Simulation summary

Within HISS, LaMgAg2In2 (space group P-3m1) is found to have a bulk elastic modulus of 62 GPa.

YAlO$_3$ (yttrium orthoaluminate) (space group No. 167) was studied in DFT (r2SCAN), where its lowest optical-branch frequency at the BZ center (negative for an imaginary mode) equals 33.21 cm⁻¹.

NiPt$_2$Au$_9$ (space group No. 12) was studied in HSE12, where its calculated band-gap energy equals 0.00 eV.

Within DFT (r2SCAN), CoNiCu$_2$ (space group No. 119) is found to have a formation energy of 0.11 eV atom⁻¹.

AlB$_4$N$_3$P$_2$ (space group No. 44) was studied in MS0, where its calculated band-gap energy equals 1.68 eV.

TiAg$_2$ (space group No. 63) was studied in DFT-PBEsol (remark: not the ground state), where its V/N equals 16.3 Å^3/atom.

TaRh (space group P4/mmm) was studied in hybrid DFT (HSE06), where its C$_{13}$ equals 188.9 GPa, its C$_{33}$ equals 447.4 GPa, its C$_{44}$ equals 115.2 GPa, its ν$_H$ equals 0.345, its polycrystalline P-wave velocity equals 5.027 km s⁻¹ and its transverse sound velocity v$_t$ of the polycrystalline aggregate equals 2.448 km s⁻¹.

Within hybrid DFT (HSE06), ordered YTe$_{0.5}$Se$_{0.5}$ (space group No. 160) (ε_[11$\bar{2}$0] = +1.5%, uniaxial) is found to have a V/N of 26.4 Å^3/atom.

NbS$_2$ (niobium disulfide) (space group No. 166) (-1.5% (0001) biaxial strain, out-of-plane dimension fixed) was studied in r2SCAN+D3(BJ), where its mean density of states in a window of roughly ±0.2 eV centred on E$_F$ equals 0.557 states/eV per atom, its average electron speed at the Fermi level equals 4.667 10⁵ m/s, its energy difference ΔE with respect to the unstrained lattice equals 5.475 meV atom⁻¹ and its ⟨σ$_∥$⟩ (tension positive) equals -3.082 GPa.

La$_4$IrIn$_3$ (space group No. 25) was studied in r2SCAN+rVV10, where its mean density of states in a window of roughly ±0.2 eV centred on E$_F$ equals 0.896 states/eV per atom.

Within r2SCAN+D3(BJ)-ATM+SOC, Zr$_6$AlGa$_2$N$_3$ (space group No. 12) (remark: doubtful: it includes the strain energy of another functional's geometry) is found to have an energy of mixing ΔE$_{mix}$ (reference states: Zr$_2$GaN and Zr$_2$AlN, both in space group R$\bar{3}$m) of 4.292 meV atom⁻¹.

Within r2SCAN+D3(BJ)-ATM, In6N3PAs2 (space group P31m) (at 4 GPa) is found to have a mean density of states in a window of roughly ±0.4 eV centred on E$_F$ of 0.121 states/eV per atom.